r2SCAN run on intermetallic Sc2CuAl3 (space group R-3m, #166) finished: 3d orbital population per Sc atom (occupied states) = 1.9, EF-referenced center of mass of the occupied Sc 3d partial DOS = -1.53 eV, 3d orbital population per Cu atom (occupied states) = 9.7, EF-referenced center of mass of the occupied Cu 3d partial DOS = -3.58 eV, 3p orbital population per Al atom (occupied states) = 2.6, EF-referenced center of mass of the occupied Al 3p partial DOS = -3.20 eV
r2SCAN run on Ni3AuAl2 (space group P4/mmm) finished: 3d orbital population per Ni atom (occupied states) = 9.0, EF-referenced center of mass of the occupied Ni 3d partial DOS = -1.98 eV, 5d orbital population per Au atom (occupied states) = 9.7, EF-referenced center of mass of the occupied Au 5d partial DOS = -4.75 eV, 3p orbital population per Al atom (occupied states) = 2.4, EF-referenced center of mass of the occupied Al 3p partial DOS = -4.48 eV
r²SCAN+rVV10 run on barium magnesium selenide (BaMgSe2) (space group Cmcm, #63) finished: 5p orbital population per Ba atom (occupied states) = 6.0, barium 5p band centre (filled states only, valence band top at zero) = -12.43 eV, 4p orbital population per Se atom (occupied states) = 5.5, selenium 4p band centre (filled states only, valence band top at zero) = -1.59 eV
r2SCAN run on iron nickel germanide (Fe3Ni12Ge) (space group P4/mmm, #123) finished: 4p orbital population per Ge atom (occupied states) = 3.2, EF-referenced center of mass of the occupied Ge 4p partial DOS = -5.03 eV
r2SCAN run on CuPO3 (space group R-3, #148) finished: 3d orbital population per Cu atom (occupied states) = 9.7, copper 3d band centre (filled states only, valence band top at zero) = -1.05 eV, 3p orbital population per P atom (occupied states) = 0.9, phosphorus 3p band centre (filled states only, valence band top at zero) = -7.81 eV, 2p orbital population per O atom (occupied states) = 4.8, oxygen 2p band centre (filled states only, valence band top at zero) = -5.80 eV
r²SCAN+rVV10 run on cesium copper tin bromide (Cs3Cu2SnBr9) (space group P-3m1, #164) finished: 5p orbital population per Sn atom (occupied states) = 1.8, 4p orbital population per Br atom (occupied states) = 5.5, EF-referenced center of mass of the occupied Br 4p partial DOS = -2.71 eV
r2SCAN run on ThMo6S8 (space group R-3) finished: 6d orbital population per Th atom (occupied states) = 2.2, 5f orbital population per Th atom (occupied states) = 0.7, thorium 5f band centre (filled states only, valence band top at zero) = -2.50 eV, 4d orbital population per Mo atom (occupied states) = 5.2, molybdenum 4d band centre (filled states only, valence band top at zero) = -2.65 eV, 3p orbital population per S atom (occupied states) = 4.5
r2SCAN run on intermetallic Ca3Au8Sn (space group R3m, #160) finished: 5d orbital population per Au atom (occupied states) = 9.8, EF-referenced center of mass of the occupied Au 5d partial DOS = -4.77 eV, 5s orbital population per Sn atom (occupied states) = 1.8, EF-referenced center of mass of the occupied Sn 5s partial DOS = -6.85 eV, 5p orbital population per Sn atom (occupied states) = 3.3, EF-referenced center of mass of the occupied Sn 5p partial DOS = -2.51 eV
r2SCAN run on intermetallic LaMg5Ni (space group Cmcm, #63) finished: 5d orbital population per La atom (occupied states) = 3.2, EF-referenced center of mass of the occupied La 5d partial DOS = -1.68 eV, 4f orbital population per La atom (occupied states) = 0.2, EF-referenced center of mass of the occupied La 4f partial DOS = -1.22 eV, 3d orbital population per Ni atom (occupied states) = 9.0, EF-referenced center of mass of the occupied Ni 3d partial DOS = -1.64 eV
r2SCAN run on Ba2TeO5 (space group C2, #5) finished: 5p orbital population per Ba atom (occupied states) = 5.9, barium 5p band centre (filled states only, valence band top at zero) = -10.55 eV, 5s orbital population per Te atom (occupied states) = 0.7, tellurium 5s band centre (filled states only, valence band top at zero) = -8.33 eV, 5p orbital population per Te atom (occupied states) = 1.3, tellurium 5p band centre (filled states only, valence band top at zero) = -4.40 eV
r2SCAN run on Ag5TeSe4 (space group P-1) finished: 4p orbital population per Se atom (occupied states) = 4.7, EF-referenced center of mass of the occupied Se 4p partial DOS = -3.09 eV
r2SCAN run on yttrium chromium sulfide (YCrS3) (space group Pnma, #62) finished: 4d orbital population per Y atom (occupied states) = 1.8, 3d orbital population per Cr atom (occupied states) = 4.7, chromium 3d band centre (filled states only, valence band top at zero) = -2.27 eV, 3p orbital population per S atom (occupied states) = 4.7, sulfur 3p band centre (filled states only, valence band top at zero) = -2.64 eV
r²SCAN+rVV10 run on La2MnScSe6 (space group P21/c) finished: 5d orbital population per La atom (occupied states) = 1.8, 4f orbital population per La atom (occupied states) = 0.2, EF-referenced center of mass of the occupied La 4f partial DOS = -1.54 eV, 3d orbital population per Mn atom (occupied states) = 5.3, EF-referenced center of mass of the occupied Mn 3d partial DOS = -3.33 eV, 3d orbital population per Sc atom (occupied states) = 1.7
r2SCAN run on SrZnGa (space group Imm2) finished: 3d orbital population per Zn atom (occupied states) = 10, EF-referenced center of mass of the occupied Zn 3d partial DOS = -7.38 eV, 4s orbital population per Ga atom (occupied states) = 1.5, EF-referenced center of mass of the occupied Ga 4s partial DOS = -6.09 eV, 4p orbital population per Ga atom (occupied states) = 3.2, EF-referenced center of mass of the occupied Ga 4p partial DOS = -1.89 eV
r²SCAN+rVV10 run on thallium manganese aluminum telluride (Tl3MnAl2Te6) (space group C2/m, #12) finished: 6s orbital population per Tl atom (occupied states) = 1.9, EF-referenced center of mass of the occupied Tl 6s partial DOS = -5.23 eV, 6p orbital population per Tl atom (occupied states) = 1.2, 3d orbital population per Mn atom (occupied states) = 5.4, EF-referenced center of mass of the occupied Mn 3d partial DOS = -3.41 eV, 3p orbital population per Al atom (occupied states) = 1.9
r²SCAN+rVV10 run on potassium holmium yttrium selenide (K2HoYSe4) (space group P2/m, #10) finished: 3p orbital population per K atom (occupied states) = 6.0, potassium 3p band centre (filled states only, valence band top at zero) = -13.17 eV, 5d orbital population per Ho atom (occupied states) = 1.8, 4d orbital population per Y atom (occupied states) = 1.7, 4p orbital population per Se atom (occupied states) = 4.9, selenium 4p band centre (filled states only, valence band top at zero) = -1.59 eV